[BEEF-vdW] ordered HfSe1.2Te0.8, Bi atom occupying a Te lattice site (site 3 of 4) in a sheet, 1 of 8 replaced (remark: doubtful): work function Φ = 5.27 eV
[r2SCAN] YRh4Ga2Al in R-3m, No. 166, (10-10) surface, 5.0 Å slab: DOS within ~0.2 eV of EF = 0.565 states/eV per atom
[optPBE-vdW] cubic perovskite BaMoO3 in Pm-3m, Hf substituting for Mo, 1 in 8: DOS within ~0.4 eV of EF = 0.390 states/eV per atom
[optB86b-vdW] Hf2ZrIrAu2Al3 in Amm2, No. 38, Ti atom occupying a Zr lattice site, 1 of 4 replaced (remark: doubtful: it includes the strain energy of another functional's geometry): energy of substitution = 0.61 eV
[HSE06] ScZnIn2 in Cmcm, No. 63, neutral In vacancy, supercell size: 32 atoms: DOS within ~0.4 eV of EF = 0.386 states/eV per atom
[optB88-vdW] Nb2Mo3S7Se3 in Cm, No. 8, two-dimensional crystal, 2L: DOS within ~0.2 eV of EF = 0.287 states/eV per atom
[PBEsol] Zn3SSeTe in Imm2, No. 44, (1 0 0) surface, 4.0 Å slab: calculated bandgap = 1.92 eV
[r2SCAN] Sc4IrAg3 in R-3m, No. 166: lattice constant a = 4.757 angstrom, lattice constant c = 23.32 angstrom
[HSE06] In2SnBr2I2 in C2/m, (010) surface, 10.8 Å film: calculated direct gap Eg,dir = 1.584 eV
[HSEsol] Zr2Co2Sn in P4/mbm, (100) surface, 14.2 Å film: DOS within ~0.2 eV of EF = 0.478 states/eV per atom
[r2SCAN] Pt6PdSn in P4/mmm, No. 123, neutral Sn on the Pt site (next to 4 Pd and 8 Pt), supercell size: 32 atoms: average outward breathing displacement of the defect's nearest neighbours = 0.011 angstrom, largest displacement magnitude among host-lattice atoms = 0.024 angstrom
[r2SCAN+rVV10] wurtzite magnesium selenide in P6_3mc, No. 186, P atom occupying a Se lattice site, 1 of 24 replaced (remark: doubtful: it includes the strain energy of another functional's geometry): energy of substitution = 3.17 eV
[r2SCAN] La6IrP2Se3 in P-1, No. 2, neutral H interstitial, supercell size: 36 atoms: largest displacement magnitude among host-lattice atoms = 0.054 angstrom
[r2SCAN+D3(BJ)] TaNb2ReS8 in Imm2, No. 44, As atom occupying a S lattice site (site 3 of 4), 1 of 16 replaced: DOS within ~0.4 eV of EF = 0.390 states/eV per atom
[r2SCAN] Cs2LiCrBr6 in P-3m1, No. 164, (11-20) surface, 11.2 Å slab: IP = 6.34 eV
[r2SCAN] ScZrPSe in R3m, (11-20) surface, 7.3 Å film: average nearest-neighbor distance = 2.539 angstrom, film thickness t from the outermost nuclear positions = 5.939 angstrom, minimum nearest-neighbour distance = 2.445 angstrom
[r2SCAN] ordered Cd0.25Hg0.75Te in R3m, No. 160, neutral H interstitial, supercell size: 32 atoms: largest displacement magnitude among host-lattice atoms = 0.789 angstrom
[LAK] Nb2Mo2CN3 in P3m1, No. 156, vanadium atom occupying a Nb lattice site (site 2 of 2), 25% V-doped: DOS within ~0.4 eV of EF = 0.439 states/eV per atom
[MS-B86bl] MgZrRhIn in F-43m, (110) surface, 9.3 Å film: work function Φ = 3.64 eV
[LDA] Y2AgGa9 in P4/mmm, No. 123: DOS within ~0.4 eV of EF = 0.310 states/eV per atom
[vdW-DF2] Ti6Pb2O in P-3m1, No. 164, (10-10) surface, 15.4 Å slab: DOS within ~0.2 eV of EF = 1.168 states/eV per atom
[HSE06] LaPt in Fm-3m, No. 225, (1 1 0) surface, 16.8 Å slab (remark: doubtful: it includes the strain energy of another functional's geometry): E_surf = 1.01 J/m^2
[r2SCAN] Sc4PSe2S in P2/m, neutral Se-on-P antisite, 32-atom cell: DOS within ~0.4 eV of EF = 0.470 states/eV per atom
[r2SCAN] RuRh2Pt in I-4m2, No. 119, (1 0 0) surface, 7.6 Å slab: E_surf = 2.72 J/m^2